When Sn on the Al site in LuIrAl in P-62m, #189 (11.1% Sn) is calculated with r²SCAN+SOC, the N(E) within ~0.4 eV of EF is 0.493 states/eV per atom.

When Ni on the Cu site in Ti₃Cu₂O in P4₁32, #213 (1 in 8) is calculated with r²SCAN+rVV10, the N(E) within ~0.4 eV of EF is 0.907 states/eV per atom.